{"formula": "O4 S3 Y4", "sg": "Amm2", "xc": "r2SCAN shifted to the HSE06 gap", "refractive index at long wavelengths": 2.30, "electronic permittivity": 5.28, "refractive index at 589 nm": 2.41, "birefringence at long wavelengths": 0.487, "birefringence at 589 nm": 0.634, "Abbe number": 15}